Calculations on LaMg7Ag5 (Imm2) with DFT (r2SCAN) yield a colour parameter L* of 88, a redness (a*) of -2, a yellowness (b*) of 9 and a C* value in CIELAB color space of 9.

With DFT (r2SCAN), we obtain for Sc4MgZn3 (No. 166) a colour parameter L* of 76, a redness (a*) of 1, a yellowness (b*) of -2 and a C* value in CIELAB color space of 2.

With DFT (r2SCAN), we obtain for Ru2NbIn (No. 225) a colour parameter L* of 80, a redness (a*) of 3, a yellowness (b*) of -8 and a C* value in CIELAB color space of 9.

With DFT (r2SCAN), we obtain for Ca2Pd4InSn3 (No. 115) a colour parameter L* of 87, a redness (a*) of -5, a yellowness (b*) of 19 and a C* value in CIELAB color space of 20.

Calculations on La2Mg3Ag4 (No. 64) with DFT (r2SCAN) yield a colour parameter L* of 85, a redness (a*) of 1, a yellowness (b*) of 7 and a C* value in CIELAB color space of 7.

With DFT (r2SCAN), we obtain for MoNiPt2 (Pmmm) a colour parameter L* of 86, a redness (a*) of -2, a yellowness (b*) of -1 and a C* value in CIELAB color space of 2.

Calculations on Zr4CSb2P (No. 164) with DFT (r2SCAN) yield a colour parameter L* of 76, a redness (a*) of -4, a yellowness (b*) of 5 and a C* value in CIELAB color space of 6.

With DFT (r2SCAN), we obtain for Au3Ge2 (No. 63) a colour parameter L* of 89, a redness (a*) of 0.00, a yellowness (b*) of 2 and a C* value in CIELAB color space of 2.